{"formula": "H on a fourfold site next to Sn and Si in Y2O3 at a relative chemical potential Δμ(O) of −4 eV", "xc": "VASP (PBEsol, Makov-Payne)", "relaxation energy E_rel of the first electron [eV]": 1.20, "vertical excitation energy of the first trapped electron to the conduction band edge [eV]": 2.69, "U value of the defect [eV]": -0.464}
{"formula": "threefold vacancy beside Ga and La in ZrO2 at Δμ(O) = −2 eV", "xc": "Our DFT code (r²SCAN, Freysoldt)", "relaxation energy E_rel of the first electron [eV]": 1.21, "vertical excitation energy of the first trapped electron to the conduction band edge [eV]": 1.72, "E_binding [eV]": 2.49}
{"formula": "fourfold-coordinated vacancy adjacent to Ti in HfO2 at Δμ(O) = −3 eV", "xc": "HSE06", "relaxation energy E_rel of the first electron [eV]": 1.10, "vertical excitation energy of the first trapped electron to the conduction band edge [eV]": 3.52}